Formula	Space group	System	Theory	Remark	Result
Mg/Hf co-doped zinc-blende AlN (12.5% Mg and 12.5% Hf, as fractions of cation sites)	-	σ = 0, single SQS configuration, Al$_{36}$Mg$_{6}$Hf$_{6}$N$_{48}$	r²SCAN+rVV10	not checked against measurements	energy relative to the wurtzite-type (B4) structure 38.5 meV per formula unit
hexagonal carbon	P6$_{3}$/mmc, No. 194	(11$\bar{2}$0) surface, graphitic structure, 16.0 Å slab, relaxed in the 1×1 cell, cut between atomic planes 1.23 Å apart, for the C atom 0.91 Å below the outermost atom	r²SCAN+rVV10	may depend on the slab's thickness; the clean faces are a reconstruction, which may need heat to form	out-of-plane displacement Δz from the bulk site (positive outward) -0.04 Å; lateral atomic relaxation from the bulk-truncated position 0.29 Å; net Bader charge 0.02 e; nearest-neighbour C-C distance 1.405 Å
tetragonal intermetallic Ru$_{2}$Al$_{3}$	I4/mmm, No. 139	Si-on-Ru substitution (Si$_\text{Ru}$)	r2SCAN	-	magnetic moment on the Si atom 0 μB; V$_{rel}$ 2.6 Å³; d$_{min}$(Si-Al) 2.64 Å; d$_{min}$(Si-Ru) 2.64 Å
hydroxylated α-Al$_{2}$O$_{3}$ (0001) facet with bridge-bonded OH at a surface concentration of 15.3/nm²	-	C atom (in a molecule with no bond to the surface; bonded to 3 H and C; one of 2 alike) of intact adsorbed Ru(EtCp)2, adsorbate coverage of 0.73 per nm²	PBEsol ΔSCF on r²SCAN+rVV10 geometries	its lab check passed, but had no case like this	C 1s core-level binding energy (CLBE, from the surface's pre-adsorption vacuum level, aligned to one measured peak) 289.28 eV
the reaction RuO(chd)* → RuO* + chd* on Ru(0001)	-	chd: 1,3-cyclohexadiene	harmonic transition-state theory on r²SCAN+rVV10//rev-vdW-DF2	the same calculation in rev-vdW-DF2 missed its lab check on barriers; an adsorbate's ring lies on the surface, and has nearly left its metal; the barrier may be too low, as DFT didn't follow the whole path	log10 of the forward rate constant in s⁻¹ at 200 °C 3.4; log10 of the forward rate constant in s⁻¹ at 300 °C 5.1; log10 of the forward rate constant in s⁻¹ at 400 °C 6.3
amorphous oxide with a metal composition of In:Ga:Zn = 1:3:6	-	Zn atom (bonded to 4 O; 2.37 Å from the defect) at an O vacancy (charge 0; the missing O was bonded to 1 Ga and 3 Zn; nearest metals Zn at 1.4 Å, Ga at 1.6 Å, Zn at 2.4 Å, Zn at 2.6 Å and Zn at 3.3 Å)	r2SCAN	not checked against measurements; a learned potential made the glass; includes a lasting rearrangement of the glass; with the core hole its sign may differ	Zn 1s binding energy shift without final-state effects, relative to the Zn average in the defect-free film -0.55 eV; initial-state contribution to the Zn 1s binding energy shift, referenced to the same atom with no defect present -0.09 eV
thermal atomic layer deposition of TiSi on the silicon-terminated TiSi(210) surface (lattice parameters b < c < a) using Ti(C$_{6}$H$_{6}$)$_{2}$ followed by Si$_{3}$H$_{8}$	-	doses: 10 Pa for 2 s then 100 Pa for 10 s, with 5 s purges	a mean-field microkinetic model on r²SCAN+rVV10//rev-vdW-DF2 (worse than guessing on published processes)	this model missed its lab check; the model has no sink for the precursor's carbon, so any that stays limits growth; no growth of TiSi, with solid SiC favoured; that may be false, as this functional puts deposition too far uphill	net Si deposition per ALD cycle at 100 °C 0.00 atoms/nm²; net Ti deposition per ALD cycle at 100 °C 0.00 atoms/nm²; net Si deposition per ALD cycle at 200 °C 0.00 atoms/nm²; net Ti deposition per ALD cycle at 200 °C 0.00 atoms/nm²; net Si deposition per ALD cycle at 300 °C 0.00 atoms/nm²; net Ti deposition per ALD cycle at 300 °C 0.00 atoms/nm²
cubic boron nitride	F$\bar{4}$3m, No. 216	C-on-N substitution neighboring a S-on-N substitution (C$_\text{N}$–S$_\text{N}$), energetically preferred configuration in each charge state	DD-r²SCAN	not checked against measurements	lowest eigenvalue of the elastic dipole tensor in charge state 0 (positive for lattice expansion) 27.4 eV; middle principal value of the elastic dipole tensor P$_{ij}$ at q = 0 (positive = expands the crystal) 28.1 eV; elastic dipole tensor, max. principal value (q = 0, > 0 for expansion) 28.4 eV